First-principles data

Ga₂CaSiO₆ (space group C2/c, No. 15); r²SCAN; calculated least direct gap slope with log volume: -1.40 eV; hydrostatic bulk modulus: 66.4 GPa
AlCs₃O₃ (space group P2₁/c, No. 14); r²SCAN; calculated least direct gap slope with log volume: -5.75 eV; hydrostatic bulk modulus: 22.8 GPa
CoGeO3 (space group C2/c); r2SCAN+U; calculated least direct gap slope with log volume: 0.41 eV; log moment slope with log volume: 0.02; hydrostatic bulk modulus: 130 GPa
MgNi2O4 (space group C2/m); r2SCAN+U; calculated least direct gap slope with log volume: 0.87 eV; log moment slope with log volume: 0.49; hydrostatic bulk modulus: 181 GPa
Cr₅Sr₉O₁₈ (space group Cmc2₁, No. 36); r2SCAN+U; calculated least direct gap slope with log volume: -3.65 eV; log moment slope with log volume: 0.28; hydrostatic bulk modulus: 117 GPa
AgBS₂ (space group C2/c, No. 15); r2SCAN+rVV10; calculated least direct gap slope with log volume: 2.15 eV; hydrostatic bulk modulus: 18.1 GPa
MgTeO3·6H2O (space group R3); r2SCAN+rVV10; calculated least direct gap slope with log volume: 0.37 eV; hydrostatic bulk modulus: 34.6 GPa
ZnDyRbTe₃ (space group Cmcm, No. 63); r2SCAN+rVV10 (remark: 4f levels left out); calculated least direct gap slope with log volume: 0.95 eV; hydrostatic bulk modulus: 22.0 GPa
SrB₂O₄ (space group P2₁/c, No. 14); r²SCAN; calculated least direct gap slope with log volume: -9.78 eV; hydrostatic bulk modulus: 112 GPa
MnP₄O₁₁ (space group P2₁/c, No. 14); r2SCAN+U; calculated least direct gap slope with log volume: 3.10 eV; log moment slope with log volume: 0.01; hydrostatic bulk modulus: 33.4 GPa
La5AgTe8 (space group I-4); r2SCAN+rVV10; calculated least direct gap slope with log volume: 1.32 eV; hydrostatic bulk modulus: 52.0 GPa
SrBaSiSe₄ (space group P2₁/m, No. 11); r2SCAN+rVV10; calculated least direct gap slope with log volume: 2.38 eV; hydrostatic bulk modulus: 34.5 GPa
RuBi₂Ba₃O₉ (space group P-1, No. 2); r²SCAN; calculated least direct gap slope with log volume: 1.35 eV; log moment slope with log volume: 0.03; hydrostatic bulk modulus: 120 GPa
MoTaRbO₆ (space group Imma, No. 74); r²SCAN; calculated least direct gap slope with log volume: -1.07 eV; hydrostatic bulk modulus: 122 GPa
Bi2MoO6 (space group Pca21); r²SCAN; calculated least direct gap slope with log volume: 2.72 eV; hydrostatic bulk modulus: 45.8 GPa
HfCrAgS₄ (space group Cm, No. 8); r²SCAN; calculated least direct gap slope with log volume: 0.41 eV; log moment slope with log volume: 0.17; hydrostatic bulk modulus: 45.8 GPa
FeCaF₅ (space group P2₁/c, No. 14); r2SCAN+U; calculated least direct gap slope with log volume: 0.08 eV; log moment slope with log volume: 0.00; hydrostatic bulk modulus: 53.5 GPa
Mn₇SiO₁₂ (space group I4₁/acd, No. 142); r2SCAN+U; calculated least direct gap slope with log volume: -0.96 eV; log moment slope with log volume: 0.20; hydrostatic bulk modulus: 183 GPa
ZrMgBi₂O₆ (space group R3, No. 146); r²SCAN; calculated least direct gap slope with log volume: 1.87 eV; hydrostatic bulk modulus: 81.2 GPa
PtPbO₂ (space group Imma, No. 74); r²SCAN; calculated least direct gap slope with log volume: 9.36 eV; hydrostatic bulk modulus: 97.4 GPa
Hg₃O₂Cl₂ (space group P2₁/c, No. 14); r²SCAN; calculated least direct gap slope with log volume: 1.35 eV; hydrostatic bulk modulus: 60.1 GPa
C₁₄H₁₀N₆ (space group P-1, No. 2); r2SCAN+rVV10; calculated least direct gap slope with log volume: 0.51 eV; hydrostatic bulk modulus: 13.1 GPa
NiW₃P₆O₂₄ (space group P1, No. 1); r2SCAN+U; calculated least direct gap slope with log volume: -0.07 eV; log moment slope with log volume: 0.08; hydrostatic bulk modulus: 58.6 GPa
NiAgSbS₃ (space group P2₁2₁2₁, No. 19); r²SCAN; calculated least direct gap slope with log volume: 0.83 eV; hydrostatic bulk modulus: 28.8 GPa